At the r²SCAN level, NaMn2S4 (P2/m) shows a Mn–S nearest-neighbor distance of 2.34 Å and a Na–S nearest-neighbor distance of 2.87 Å.

At the r²SCAN level, Pd5PtAu6 (Immm) shows a Pd–Pt nearest-neighbor distance of 2.82 Å, a shortest Au–Au bond length of 2.83 Å and a Pd–Au nearest-neighbor distance of 2.83 Å.

At the r²SCAN+U level, Ba2TbWO6 (C2/m) shows a W–O nearest-neighbor distance of 1.92 Å, a Tb–O nearest-neighbor distance of 2.24 Å and a Ba–O nearest-neighbor distance of 2.83 Å.

At the r²SCAN level, Rh2GaB2 (I4/mmm) shows a shortest B–B bond length of 2.13 Å, a Rh–B nearest-neighbor distance of 2.15 Å and a Rh–Ga nearest-neighbor distance of 2.61 Å.

According to r²SCAN, Bi6Ti3TeO18 (P1) has a Ti–O nearest-neighbor distance of 1.73 Å, a Te–O nearest-neighbor distance of 1.89 Å and a Bi–O nearest-neighbor distance of 2.19 Å.

According to r²SCAN+rVV10, CdH2I2 (I4/mcm) has a shortest H–H bond length of 0.75 Å and a Cd–I nearest-neighbor distance of 2.82 Å.

According to r²SCAN, CrGeV6 (Pm-3) has a shortest V–V bond length of 2.30 Å, a V–Cr nearest-neighbor distance of 2.63 Å and a V–Ge nearest-neighbor distance of 2.65 Å.

According to r²SCAN, In2La8Sn (Immm) has a La–In nearest-neighbor distance of 3.38 Å, a shortest La–La bond length of 3.39 Å and a La–Sn nearest-neighbor distance of 3.44 Å.